Calculated properties

We ran r²SCAN on B4 Re1 Th1 [Cmmm] and found that its lattice parameter along the a axis is 7.479 Å, its unit-cell edge length b is 9.571 Å, its c is 3.738 Å, its ρ_calc is 11.45 g/cm^3, its ⟨d_NN⟩ is 2.029 Å and its minimum distance between any two atoms is 1.703 Å.